First-principles data

[r2SCAN] CaRh3 (C2/m): ΔEf = -0.3 eV/atom
[r2SCAN+rVV10] Rb2Ti2Se5 (C2/m): ΔEf = -1.3 eV/atom
[r2SCAN] Nb2 O6 Y1 (#12): ΔEf = -3.1 eV/atom
[r2SCAN+rVV10] Bi1 Pt2 Sb1 (#187): ΔEf = -0.3 eV/atom
[r2SCAN] Sr3Ti3O8 (P4/mmm): ΔEf = -3.3 eV/atom
[r2SCAN] Zr6CoAs2 (P-62m): ΔEf = -0.8 eV/atom
[HSEsol] Ag8 Br48 Cs16 Ga1 Sc7 (#225): ΔEf = -1.6 eV/atom
[optB86b-vdW] Al16 In1 O48 Sb15 (#146): ΔEf = -2.3 eV/atom
[r2SCAN] Sc6N5 (C2/m): ΔEf = -2.0 eV/atom
[r2SCAN] Ba12 O28 Ru3 Ti1 (#1): ΔEf = -2.1 eV/atom
[r2SCAN+rVV10] Tl2HfO3 (P21/m): ΔEf = -2.2 eV/atom
[r2SCAN+rVV10] Cs1 F5 Te1 (#57): ΔEf = -2.6 eV/atom
[r2SCAN] Ho5 In4 Zn1 (#123): ΔEf = -0.6 eV/atom
[r2SCAN] Ba1 N3 W1 (#14): ΔEf = -0.8 eV/atom
[r2SCAN] Fe1 N32 Ta16 Zn7 (#1): ΔEf = -1.0 eV/atom
[r2SCAN] Ir1 Ni1 Si1 (#216): ΔEf = -0.6 eV/atom
[r2SCAN] Lu3 O12 Sb5 (#217): ΔEf = -2.4 eV/atom
[r2SCAN] O6 Sr2 Ta1 Y1 (#14): ΔEf = -3.5 eV/atom
[r2SCAN+rVV10] Nb3 Te2 (#139): ΔEf = -0.4 eV/atom
[r2SCAN] Li1 N8 Ti7 (#47): ΔEf = -1.8 eV/atom
[optB86b-vdW] C1 Gd2 (#166): ΔEf = -0.3 eV/atom
[HSE06] Al7 La24 O48 V1 (#8): ΔEf = -3.5 eV/atom
[r2SCAN+rVV10] Cl2 Cs4 Se1 (#141): ΔEf = -1.8 eV/atom
[vdW-DF-cx] In1 Sb1 Te3 (#160): ΔEf = -0.2 eV/atom
[r2SCAN] Al3 Mg4 (#191): ΔEf = 0.0 eV/atom
[HSE06] As4 Ba3 In2 O16 (#14): ΔEf = -2.0 eV/atom
[r2SCAN] ordered Mg0.9375Zn0.0625 (#187): ΔEf = 0.0 eV/atom
[r2SCAN] AuCd5 (P-62m): ΔEf = -0.1 eV/atom
[r2SCAN] AgIn2AsSe2 (I-4m2): ΔEf = -0.5 eV/atom
[r2SCAN] Fe3 Ni1 Si1 (#160): ΔEf = -0.2 eV/atom
[r2SCAN] Cu4 Dy1 Pd1 (#216): ΔEf = -0.4 eV/atom
[r2SCAN] CsErMgTe3 (Cmcm): ΔEf = -1.5 eV/atom